First-principles data

formula; system; functional; remark; result
Co(0001) with 1 ML of H in fcc hollow sites; "reaction Ru(tmm)(CO)3 → C7H5O3Ru* + H* (by C-H scission; Ru(tmm)(CO)3 = tricarbonyl(trimethylenemethane)ruthenium), in-plane cell area 0.84 nm²"; r²SCAN+rVV10; this method missed its lab check on barriers; "reaction barrier from the adsorbed state 2.25 eV; energy of the transition state with respect to the separated reactants 1.75 eV"
amorphous Si3N4 with 4.3 NH2 and 4.3 NH per 100 Å² of surface; reaction N-H* + Ru(acac)2(CO)2 → N-Ru(acac)(CO)2* + Hacac (Ru(acac)2(CO)2 = bis(acetylacetonato)dicarbonylruthenium), in-plane cell area 2.33 nm²; optB88-vdW//r²SCAN+rVV10; "r2SCAN+rVV10 missed its lab check on barriers; its edge-sharing tetrahedra may be unusually reactive; one patch of a glass that a learned potential made; the saddle may be that of another motion; the slab has a lower form"; "reaction barrier from the adsorbed state 1.30 eV; energy of the transition state with respect to the separated reactants 0.09 eV"
Cu2O(100) with 5.6 bridging OH/nm² (model of native copper oxide); reaction butanal → butanal* (bound by its C and its O, with one of the surface's OH pulled off it and onto the C), in-plane cell area 1.43 nm²; rev-vdW-DF2//r²SCAN+rVV10; r2SCAN+rVV10 missed its lab check on barriers; "reaction barrier from the adsorbed state 0.85 eV; energy of the transition state with respect to the separated reactants 0.22 eV"
TiN (100), bare; "reaction [CH2O3S]H* + RuO4 → [CH2O3S]ORuO2(OH)* at a full inhibitor layer of methanesulfonic acid (bound by MeSO3H → CH3SO3* + ½ H2; 5.6 per nm²), in-plane cell area 1.78 nm²"; rev-vdW-DF2//r²SCAN+rVV10; "not checked against measurements; an unconfirmed saddle; its electronic state is in doubt; the adsorbed precursor is ionized, so this holds only at about one per cell"; reaction barrier from the adsorbed state 1.59 eV